Calculated properties

We ran rev-vdW-DF2 on a parallel-aligned WS2 bilayer with the top layer shifted halfway from AbA BcB to AbA CaC stacking (εxx = εyy = -1%, atomic planes listed from the bottom, A/B/C for anions and a/b/c for cations) (remark: not checked against measurements; sensitive to the choice of valence shells) and found that its energy relative to AbA BcB stacking is 14.72 meV per unit cell and its perpendicular distance between facing atomic planes of neighbouring layers is 3.176 angstrom.
When a bilayer of WSSe (Se-W-S from the bottom) on WSe2 in AbA AbA stacking (stacking listed bottom to top, anions in uppercase, layers strained to a common in-plane lattice constant) is calculated with LDA (remark: not checked against measurements), the energy relative to AbA BcB stacking is 64.36 meV per unit cell, the perpendicular distance between facing atomic planes of neighbouring layers is 3.822 angstrom and the change in electrostatic potential from the bottom vacuum to the top vacuum is -682.8 mV.